First-principles data

We ran r2SCAN+rVV10 on a surface Si atom (bonded to Si and 2 Ge, and to O of the adsorbate; level with the adsorbate-free surface's top heavy atom) beside reacted EtCOOH (turned into C3H7O2 (with H from the slab, on Si)) on H-terminated Si0.5Ge0.5(100)-(2×1) (one H per dimer atom) (0.82 nm⁻² coverage) (remark: one random arrangement of the alloy; other products may be lower) and found that its interatomic distance between bonded Si atoms is 2.37 angstrom, its smallest bond length d(Si–Ge) is 2.39 angstrom, its longest Si-Ge bond distance is 2.44 angstrom and its length of the Si-O bond to the adsorbed species is 1.66 angstrom. When a surface Si atom (bonded to 2 Si, and to 2 F of the adsorbate; 1.1 Å above the adsorbate-free surface's top heavy atom) beside reacted SF4 (split into F2S (on Si) and 2 × F (on Si)) on dimerized Si(100) (2×1) with a monolayer of H, one on each dimer atom (0.85 nm⁻² coverage) is calculated with r2SCAN+rVV10 (remark: other products may be lower), the interatomic distance between bonded Si atoms is 2.43 angstrom and the length of the Si-F bond to the adsorbed species is 1.61 angstrom.